DFT results

When high-temperature trivanadium pentoxide is calculated with PBEsol, the net magnetic moment is 0.62 μB per atom.
When tetragonal MnFePt6 in P4/mmm is calculated with PET-OMat-S (machine-learned potential), the elastic constant C44 is 101.3 GPa, the Poisson's ratio (Hill average) is 0.326, the longitudinal speed of sound in a polycrystal is 4.108 km/s, the transverse speed of sound in a polycrystal is 2.088 km/s and the elastic Debye temperature is 282.3 K.
When a 2D form of Sb6STe8 (biaxially strained in plane by +2.4%) is calculated with PBE, the ionization potential is 5.04 eV.
We ran PBE on tetragonal Fe3Ni2 in P4/mmm (+2.4% isotropic strain within the (001) plane) and found that its volume is 11.6 Å³ per atom.
We ran SevenNet-l3i5 (machine-learned potential) on rhombohedral ordered Sc0.5In0.5N in R-3m (remark: without LO-TO splitting) and found that its highest zone-center phonon frequency is 561 cm⁻¹.
We ran PBEsol on a sheet of ZrSnS4 and found that its ionization potential is 6.50 eV.
We ran RPBE on cubic perovskite lead zirconate (remark: doubtful) and found that its hole mass (harmonic mean over directions) is 1.620 m_e.
When tetragonal ordered CsCl0.5Br0.5 in P4/mmm is calculated with MACE-MPA-0 (machine-learned potential), the shear modulus (Hill average) is 6.30 GPa, the Young's modulus (Hill average) is 16.47 GPa, the elastic constant C11 is 31.53 GPa, the elastic constant C12 is 5.20 GPa, the elastic constant C13 is 5.51 GPa and the elastic constant C33 is 31.93 GPa.